DFT-r2SCAN run on tetragonal Al2 Au2 Y1 (P4/nmm, No. 129) finished: mean Bader basin volume (Y) = 16.5 Å³, mean Bader basin volume (Au) = 32.1 Å³, mean Bader basin volume (Al) = 8.3 Å³
DFT-r2SCAN run on tetragonal Cu4 Ga3 Mg1 Sr2 (P-4m2, No. 115) finished: mean Bader basin volume (Sr) = 18.8 Å³, mean Bader basin volume (Mg) = 7.9 Å³, mean Bader basin volume (Cu) = 21.0 Å³, mean Bader basin volume (Ga) = 21.6 Å³
DFT-r2SCAN run on HfZr2Ni3PdAs4 (Pm) finished: mean Bader basin volume (Hf) = 13.8 Å³, mean Bader basin volume (Zr) = 13.6 Å³, mean Bader basin volume (Ni) = 13.0 Å³, mean Bader basin volume (Pd) = 17.9 Å³, mean Bader basin volume (As) = 20.8 Å³
DFT-r2SCAN run on K5Na(S2O6)2Cl2 (P4/mnc) finished: mean Bader basin volume (K) = 20.7 Å³, mean Bader basin volume (Na) = 8.1 Å³, mean Bader basin volume (S) = 5.4 Å³, mean Bader basin volume (Cl) = 33.4 Å³, mean Bader basin volume (O) = 18.2 Å³